Calculations on BiPbSbTe (space group R3m, No. 160) (temperature: 300, bands: hse06, doping: 19) with Boltzmann transport at a constant relaxation time (r²SCAN's bands fitted to HSE06's, with spin-orbit coupling) yield a p-type Seebeck coefficient S (10¹⁹ cm⁻³, 300 K, CRTA) of 82 μV/K, a m*_cond (10¹⁹ holes/cm³, 300 K) of 0.09 m0, a hole Fermi-surface complexity factor (carrier density 10¹⁹ cm⁻³, T = 300 K) of 9.5, a p-type PF_max (300 K, τ = 10 fs) of 9.1 μW/(cm K²), a doping-optimized p-type power factor along the most favorable axis at 300 K for a 10 fs scattering time of 13.0 μW/(cm K²) and a best-to-worst-axis S²σ ratio at 300 K, at the hole concentration that maximizes the best-axis S²σ of 6.1.